DFT results

Crystal & System & Theory & Remark & Result \\
\hline
thermal atomic layer deposition of rhodium on Rh(111) from dicarbonyl(ethylcyclopentadienyl)rhodium with CH3CH2OH as the co-reactant & doses: 10 Pa for 2 s then 100 Pa for 10 s, with 5 s purges & a mean-field microkinetic model on r2SCAN+rVV10//rev-vdW-DF2 (worse than guessing on published processes) & this model missed its lab check; the model has no sink for the precursor's carbon, so any that stays limits growth; the slab's lower magnetic state isn't used; no growth of Rh, with solid C favoured; that may be false, as this functional puts deposition too far uphill; not yet steady & net growth per cycle of rhodium at a deposition temperature of 100 °C 0.00 atoms/nm² \\
RhSi deposition by thermal ALD on (011)-oriented, silicon-terminated RhSi (isostructural with MnP, b < a < c) exposed to Rh(CH2CHCH2)3 and then SiH3CH3 in each cycle & doses: 10 Pa for 2 s then 100 Pa for 10 s, with 5 s purges & a mean-field microkinetic model on RPBE//rev-vdW-DF2 (worse than guessing on published processes) & this model missed its lab check; growth from the precursor alone may be false; the precursor already loosens a ligand as it lands; the model has no sink for the precursor's carbon, so any that stays limits growth; no growth of RhSi, with solid C favoured; that may be false, as this functional puts deposition too far uphill; not yet steady & net growth per cycle of rhodium at a deposition temperature of 100 °C 0.010 atoms/nm²; net growth per cycle of silicon at a deposition temperature of 100 °C 0.0096 atoms/nm²; net growth per cycle of rhodium at a deposition temperature of 200 °C 0.00 atoms/nm²; net growth per cycle of silicon at a deposition temperature of 200 °C 0.0069 atoms/nm² \\